First-principles data

amorphous Al2O3 on amorphous InGaZnO4, Ga atom (bonded to 3 O at 1.79 to 1.83 Å and 1 F at 1.93 Å; bonded to the added F; 0.6 Å into the amorphous InGaZnO4 from the interface) at an O vacancy with added 2 F (charge 0; 2.4 Å into the amorphous Al2O3 from the interface) in a stack
functional: HSE06 hybrid DFT
remark: one small model of the interface
ground-state IAO charge of Ga: 1.16 e

GaN capped with SiO2 on its polar surfaces, Ga atom (bonded to 3 N at 1.98 to 2.02 Å; 3.0 Å from the defect's centre; 0.6 Å into the GaN from the interface at the Ga face (0001) of GaN) at an O vacancy with added F (charge 0; spin moment 1 μB; 1.0 Å into the amorphous SiO2 from the interface at the Ga face (0001) of GaN) in a stack
functional: HSE06 hybrid DFT
remark: one small model of the interface
ground-state IAO charge of Ga: 0.59 e

Al2O3 on gallium-terminated (001) GaSb, Ga atom (bonded to 2 O at 1.91 to 1.95 Å and 2 Sb at 2.67 to 2.73 Å; 0.8 Å into the GaSb from the interface) in a stack
functional: HSE06 hybrid DFT
remark: one small model of the interface
ground-state IAO charge of Ga: 0.50 e

GaN capped with Si3N4 on its polar surfaces, Ga atom (bonded to 3 N at 1.92 to 1.93 Å; 2.0 Å from the defect's centre; 5.9 Å into the GaN from the interface at the Ga face (0001) of GaN) at an N vacancy (charge +1; 6.0 Å into the GaN from the interface at the N face (000-1) of GaN) in a stack
functional: HSE06 hybrid DFT
remark: one small model of the interface
ground-state IAO charge of Ga: 0.70 e